Calculated properties

calcite-type GaBO3(01-18) slab (R-3c) / r2SCAN+rVV10 / specific surface energy: 1.39 J/m²
Ti3Se3S(11-20) slab (P63/m) / r²SCAN / specific surface energy: 0.78 J/m²